Q: What does r2SCAN on HSE06 geometries give for Sb on Si's site next to a vacancy of Si in diamond cubic Si [Fd-3m] (charge 0, spin 1/2, about Cs symmetry, nucleus: Sb with 3 Si at 2.57 to 2.59 Å, part of the defect, 3.58 Å from the atom with the most spin) (remark: the ground state is unsure; the isotropic part lacks core polarization; in a test radical the isotropic part was over 25% off the all-electron value)?
A: The ¹²¹Sb Fermi contact hyperfine constant is 436 MHz and the ¹²¹Sb dipolar hyperfine coupling T (A∥ = a_iso + 2T) is -12.5 MHz.